Calculated properties

Calculations on neutral v(Sn) (next to 6 Te) in triclinic Ge3 S1 Sn3 Te5 in P1 (24-atom simulation cell, with respect to the elemental phases) with r²SCAN yield a defect formation energy of 0.68 eV. With r²SCAN, we obtain for neutral v(Zn) (site 2 of 6) in monoclinic S4 Se1 Te1 Zn6 in Cm (36-atom simulation cell, with respect to the elemental phases) a defect formation energy of 2.43 eV. Calculations on a neutral Ru vacancy (next to 9 Al, 1 Ni and 4 Ru) in Ru3NiAl6 in Amm2 (30-atom cell, from the pure elements) with r²SCAN-L (remark: doubtful: it includes the strain energy of another functional's geometry) yield a defect formation energy of 1.93 eV. With HSE06, we obtain for neutral Zr(Mo) in triclinic C2 Mo1 N2 Zr3 in P1 (32-atom simulation cell, with respect to the elemental phases) (remark: doubtful: it includes the strain energy of another functional's geometry) a defect formation energy of -3.34 eV. With r²SCAN, we obtain for neutral Va(Ga) (13-fold site) in orthorhombic Ga6 Hf1 V6 in Immm (26-atom simulation cell, with respect to the elemental phases) a defect formation energy of 3.29 eV. Calculations on a neutral Cu-on-Al antisite (site 1 of 6) in Ru2Ni3CuAl6 in P4mm (48-atom cell, from the pure elements) with r²SCAN (remark: doubtful) yield a defect formation energy of 2.45 eV. Calculations on a neutral K vacancy in RbKPdBr4 in Pmmm (28-atom cell, from the pure elements) with GGA-PBEsol yield a defect formation energy of 4.24 eV. With HSE06, we obtain for a neutral C interstitial in ZrBi in P4/nmm (32-atom cell, Zr-rich) (remark: doubtful: it includes the strain energy of another functional's geometry) a defect formation energy of 1.26 eV.